With a mean-field microkinetic model on rev-vdW-DF2 (worse than guessing on published processes), we obtain for thermal ALD of MoSi2 films on a (10-11)-oriented, Si-terminated hexagonal MoSi2 substrate by successive exposures to MoF6 and SiH2I2 (doses: 10 Pa for 2 s then 100 Pa for 10 s, with 5 s purges) (remark: this model missed its lab check; some by-products' volatility is assumed; saturation is unsure, as dense layers rebuild the surface; self-limited growth; the amount may depend on the film's assumed reach) a net Mo growth per cycle at 400 °C of 10 atoms/nm² and a net Si growth per cycle at 400 °C of 20 atoms/nm².